Simulation summary

## tetragonal ThCu2Si2 (I4/mmm), neutral V_Cu, 25-atom cell
AM05 results
electronic density of states near the Fermi level (within about 0.4 eV): 0.310 states/eV per atom

## tetragonal ordered Sn0.5Si0.5O2(100) surface (P-42_1m), 8.9 Å film
rigid-ion Morse (force field) results
surface formation energy: 1.50 J m-2